First-principles data

Ag2SrNa2Sb2 in #166 was studied in r2SCAN+rVV10 shifted to the HSE06 gap, where its static refractive index n(0) equals 3.43, its ε_inf equals 11.8, its n(589 nm) equals 4.36, its long-wavelength Δn equals 0.861, its refractive-index anisotropy at 589 nm equals 0.342 and its optical absorption edge at 1 μm⁻¹ (direct transitions only) equals 0.71 eV.

BiLaBa3S6 in #167 was studied in r2SCAN+rVV10 shifted to the HSE06 gap, where its static refractive index n(0) equals 2.48, its ε_inf equals 6.14, its n(589 nm) equals 2.65, its long-wavelength Δn equals 0.113, its refractive-index anisotropy at 589 nm equals 0.140 and its Abbe number (ν_d) equals 11.

Within r2SCAN+rVV10 shifted to the HSE06 gap, Cs2Cu2HfSe4 in C222 is found to have a static refractive index n(0) of 2.31, an ε_inf of 5.33, a n(589 nm) of 2.45, a long-wavelength Δn of 0.116, a refractive-index anisotropy at 589 nm of 0.148 and an Abbe number (ν_d) of 12.

antifluorite Na2Se was studied in r2SCAN+rVV10 shifted to the HSE06 gap, where its static refractive index n(0) equals 1.91, its ε_inf equals 3.66, its n(589 nm) equals 2.01, its Abbe number (ν_d) equals 12, its optical absorption edge at 1 μm⁻¹ (direct transitions only) equals 3.06 eV and its theoretical optical absorption onset relative to E_g equals 0.01 eV.

Within r2SCAN+rVV10 shifted to the HSE06 gap, Ga2BaTe2S2 in #66 is found to have a static refractive index n(0) of 2.46, an ε_inf of 6.04, a n(589 nm) of 2.66, a long-wavelength Δn of 0.342, a refractive-index anisotropy at 589 nm of 0.507 and an optical absorption edge at 1 μm⁻¹ (direct transitions only) of 2.79 eV.

Ag2S in Cmcm was studied in r2SCAN shifted to the HSE06 gap, where its static refractive index n(0) equals 2.77, its ε_inf equals 7.66, its n(589 nm) equals 3.11, its long-wavelength Δn equals 0.221, its refractive-index anisotropy at 589 nm equals 0.399 and its optical absorption edge at 1 μm⁻¹ (direct transitions only) equals 2.27 eV. When Ag2S (P21/c) is measured, the refractive index is 3.55 (at 589 nm).

PdFrIO6 in #149 was studied in r2SCAN shifted to the HSE06 gap, where its static refractive index n(0) equals 2.03, its ε_inf equals 4.13, its n(589 nm) equals 2.13, its long-wavelength Δn equals 0.222, its refractive-index anisotropy at 589 nm equals 0.281 and its Abbe number (ν_d) equals 13.

Within r2SCAN+rVV10 shifted to the HSE06 gap, GaAgTe3 in #15 is found to have a static refractive index n(0) of 5.50, an ε_inf of 30.2, a n(589 nm) of 2.88, a long-wavelength Δn of 3.484, a refractive-index anisotropy at 589 nm of 1.647 and an optical absorption edge at 1 μm⁻¹ (direct transitions only) of 0.48 eV.

Rb2PbPdF6 in Fm-3m was studied in r2SCAN shifted to the HSE06 gap, where its static refractive index n(0) equals 1.71, its ε_inf equals 2.92, its n(589 nm) equals 1.78, its Abbe number (ν_d) equals 10, its optical absorption edge at 1 μm⁻¹ (direct transitions only) equals 3.21 eV and its theoretical optical absorption onset relative to E_g equals 0.02 eV.

USr2BaO6 in #7 was studied in r2SCAN shifted to the HSE06 gap, where its static refractive index n(0) equals 1.91, its ε_inf equals 3.66, its n(589 nm) equals 1.95, its long-wavelength Δn equals 0.021, its refractive-index anisotropy at 589 nm equals 0.022 and its Abbe number (ν_d) equals 35.

Within r2SCAN shifted to the HSE06 gap, ZnO in P3m1 is found to have a static refractive index n(0) of 1.95, an ε_inf of 3.82, a n(589 nm) of 2.08, a long-wavelength Δn of 0.004, a refractive-index anisotropy at 589 nm of 0.000 and an optical absorption edge at 1 μm⁻¹ (direct transitions only) of 2.46 eV. As measured, ZnO (hexagonal, P63mc) has a size of the birefringence of 0.016 (at 589 nm). As measured, ZnO (wurtzite, P63mc) has a refractive index of 2 (300 K) and an electronic permittivity of 3.73 (300 K, square of refractive index).

Within r2SCAN shifted to the HSE06 gap, HgMnSe4C4N4 in #82 is found to have a static refractive index n(0) of 2.04, an ε_inf of 4.15, a n(589 nm) of 2.14, a long-wavelength Δn of 0.152, a refractive-index anisotropy at 589 nm of 0.196 and an Abbe number (ν_d) of 12.